{"compound": "L12 ZnPt3", "space_group": "Pm-3m", "method": "PBEsol", "average DOS within approximately ±0.4 eV of the Fermi level [states/eV per atom]": 0.760, "arithmetic mean of the Voigt and Reuss shear moduli [GPa]": 84.97, "Hill-averaged Young's modulus [GPa]": 228.7, "elastic stiffness c11 [GPa]": 319.4, "elastic stiffness c12 [GPa]": 210.3, "elastic stiffness c44 [GPa]": 114.4}
{"compound": "Sc2CoGa", "space_group": "P4/mmm, No. 123", "method": "HSE12", "average DOS within approximately ±0.4 eV of the Fermi level [states/eV per atom]": 0.305, "DOS spin polarization near EF [%]": 23.34, "highest spin magnetic moment among all atomic sites [Bohr magnetons]": 1.813}
{"compound": "Sr2AgCuBi2", "space_group": "Amm2, No. 38", "method": "GAM", "average DOS within approximately ±0.4 eV of the Fermi level [states/eV per atom]": 0.170}
{"compound": "Ta2Si", "space_group": "I4/mcm, No. 140", "system": "molybdenum substitutional on silicon (Mo_Si), 1 out of 8", "method": "PBEsol", "average DOS within approximately ±0.4 eV of the Fermi level [states/eV per atom]": 0.705}
{"compound": "MoCu2Al6", "space_group": "P-3m1, No. 164", "system": "tungsten substitutional on molybdenum (W_Mo), 1 out of 4", "method": "PBEsol", "average DOS within approximately ±0.4 eV of the Fermi level [states/eV per atom]": 0.430}
{"compound": "La5In2As", "space_group": "I4/mcm, No. 140", "system": "germanium substitutional on arsenic (Ge_As), 1 out of 4", "method": "r2SCAN+SOC", "average DOS within approximately ±0.4 eV of the Fermi level [states/eV per atom]": 0.869}
{"compound": "Ti5Hf2C2N5", "space_group": "P-1, No. 2", "method": "r²SCAN", "average DOS within approximately ±0.4 eV of the Fermi level [states/eV per atom]": 0.315}
{"compound": "WPt6Ni", "space_group": "P4/mmm, No. 123", "system": "iridium substitutional on platinum (Ir_Pt) (next to 8 Pt and 4 W), 1 out of 24", "method": "HSE06", "average DOS within approximately ±0.4 eV of the Fermi level [states/eV per atom]": 0.482, "DOS spin polarization near EF [%]": -14.72, "net μ_spin per cell [Bohr magnetons]": 5.486, "highest spin magnetic moment among all atomic sites [Bohr magnetons]": 1.038}
{"compound": "Fe11Si5", "space_group": "Pm-3m, No. 221", "system": "ruthenium substitutional on silicon (Ru_Si) (site 3 of 3), 1 out of 10", "method": "PBEsol", "average DOS within approximately ±0.4 eV of the Fermi level [states/eV per atom]": 0.893, "DOS spin polarization near EF [%]": 28.41, "net μ_spin per cell [Bohr magnetons]": 27.93, "highest spin magnetic moment among all atomic sites [Bohr magnetons]": 2.566}
{"compound": "Sc8C3NS3", "space_group": "R-3m, No. 166", "method": "MS1", "average DOS within approximately ±0.4 eV of the Fermi level [states/eV per atom]": 0.257}
{"compound": "FeCoPd2Ni5", "space_group": "Cm", "method": "PBEsol", "average DOS within approximately ±0.4 eV of the Fermi level [states/eV per atom]": 1.107, "DOS spin polarization near EF [%]": -59.85, "arithmetic mean of the Voigt and Reuss shear moduli [GPa]": 93.50, "Hill-averaged Young's modulus [GPa]": 245.2, "maximum zone-centre vibrational frequency of the computational cell [cm-1]": 270.6, "highest spin magnetic moment among all atomic sites [Bohr magnetons]": 2.876}
{"compound": "SrLa2Ag", "space_group": "P4mm", "system": "neutral La vacancy (next to 4 Ag, 8 La and 1 Sr), 32-atom cell", "method": "r²SCAN", "average DOS within approximately ±0.4 eV of the Fermi level [states/eV per atom]": 1.128}
{"compound": "Ni7Al", "space_group": "Fm-3m, No. 225", "method": "optPBE-vdW", "average DOS within approximately ±0.4 eV of the Fermi level [states/eV per atom]": 1.304, "DOS spin polarization near EF [%]": -34.82, "highest spin magnetic moment among all atomic sites [Bohr magnetons]": 0.406}
{"compound": "Mn5Si3-type Zr5Si3", "space_group": "P6_3/mcm, No. 193", "system": "calcium substitutional on zirconium (Ca_Zr) (15-fold site), 1 out of 20", "method": "optB88-vdW", "average DOS within approximately ±0.4 eV of the Fermi level [states/eV per atom]": 0.534}
{"compound": "Zr3VN4", "space_group": "Pm-3m, No. 221", "method": "v2-sregTM", "remark": "not the ground state", "average DOS within approximately ±0.4 eV of the Fermi level [states/eV per atom]": 0.382, "DOS spin polarization near EF [%]": 27.83, "highest spin magnetic moment among all atomic sites [Bohr magnetons]": 1.984}
{"compound": "FeIr3", "space_group": "Pm-3m, No. 221", "system": "molybdenum substitutional on iron (Mo_Fe), 25% Mo doping", "method": "r²SCAN", "average DOS within approximately ±0.4 eV of the Fermi level [states/eV per atom]": 0.721, "DOS spin polarization near EF [%]": 16.01, "net μ_spin per cell [Bohr magnetons]": 12.11, "highest spin magnetic moment among all atomic sites [Bohr magnetons]": 3.345}